Computed values

r2SCAN run on amorphous In-Zn oxide (In:Zn = 5:1), O atom (neighbours In at 2.16 Å (which has 6 O), In at 2.17 Å (5 O), In at 2.30 Å (5 O), In at 2.34 Å (6 O); 3.08 Å from the defect) at an O vacancy (charge +1; the missing O was bonded to 1 In and 2 Zn; nearest metals Zn at 1.8 Å, In at 2.0 Å, Zn at 2.3 Å, In at 3.1 Å and In at 3.6 Å) (remark: a learned potential made the glass; it may ionize in a larger cell; this form is never the stable one in HSE06) finished: atomic s spin population ρs in the PAW sphere = 0.006 electrons, p-electron spin moment of the atom within its PAW sphere = 0.039 electrons
r²SCAN+rVV10 run on otherwise hydrogen-terminated Ge(001) 2x1 surface, reaction Si4H10(g) → Si2H5* + Si2H5* (dissociative adsorption) at the two atoms of one dimer (bare Ge and bare Ge), periodic surface cell, 2.56 nm² finished: TS bond distance Si-Ge, shorter of the two bonds formed in the reaction = 2.80 Å, TS bond distance Si-Ge, longer of the two bonds formed in the reaction = 3.35 Å, R(Si-Si) in the transition-state geometry, bond broken = 2.52 Å, lower bound on the imaginary vibrational wavenumber of the transition state = 92 cm-1
TASK on r²SCAN geometries run on GaN (space group P63mc) doped with 2.7×10²¹ cm⁻³ Si (6.25% of the N sublattice), periodically doped with neutral impurities, r2SCAN cell parameters from before doping, excluding SOC (remark: not checked against measurements) finished: shift of the conduction band minimum on doping, referenced to the host atomic cores = 0.078 eV, spectral weight PKm(k) of the conduction band edge state = 81 %, Si character of the CBM = 0.8 %, CB edge exchange splitting (minority spin minus majority spin) = 0.019 eV
PBE0-D4//rev-vdW-DF2 run on sublimation 1/2 Y2(C2H12B2N)6(s) → YB6C6H36N3(g) (C2H12B2N has SMILES [BH3-][N+]([BH3-])(C)C), molecular crystal, space group Pna21, 4 formula units per primitive cell (remark: the same calculation in rev-vdW-DF2 missed its lab check on differences between like compounds) finished: E_sub (no ZPE or thermal corrections) = 185.6 kJ/mol, estimated sublimation enthalpy ΔH_sub at 298 K (static ΔE_sub − 2RT) = 180.6 kJ/mol
ωB97M(2) with measured sublimation enthalpies and rev-vdW-DF2's formation energy of the solid run on reaction 2 Ru(C6H6)(chd)(g) + 9 SiH2Cl2(g) → Ru2Si3(s) + 4 C6H6(g) + 6 SiHCl3(g) + 8 H2(g), chd: 1,3-cyclohexadiene (remark: the same calculation in ωB97M-V missed its lab check) finished: enthalpy change of the reaction at 298 K = -4.76 eV
harmonic transition-state theory on optB88-vdW//rev-vdW-DF2 run on surface reaction CH₂CC(ads) + O(ads) → CHCC(ads) + OH(ads) on Ru(101̄1) (remark: the same calculation in rev-vdW-DF2 missed its lab check on barriers) finished: base-10 logarithm of the per-site forward rate constant in s⁻¹ at 200 °C and unit coverages = -4.0, base-10 logarithm of the per-site forward rate constant in s⁻¹ at 300 °C and unit coverages = -1.0, base-10 logarithm of the per-site forward rate constant in s⁻¹ at 400 °C and unit coverages = 1.2, base-10 logarithm of the per-site reverse rate constant in s⁻¹ at 300 °C and unit coverages = 1.9
HSE06 run on α-Al₂O₃, Inᵢ, most stable configuration on the diffusion path (remark: a rival form or path lies close; not checked against measurements) finished: ΔV_rel (q = +1, EF = EV) = 28.3 Å^3, relaxation volume of the defect with charge +1, electron chemical potential at the CBM = 36.5 Å^3
TASK run on oxygen vacancy with added hydrogen near the interface between Si₄O₅N₂ and (001) silicon, 0.3 Å deep in a-Si₄O₅N₂, measured from interface 1 (remark: one site in one model; shallow levels aren't counted; its depth differs with its charge) finished: charge state of lowest formation energy with EF at the silicon valence band edge = 1 e, thermodynamically stable charge state for EF at the Si CBM = -1 e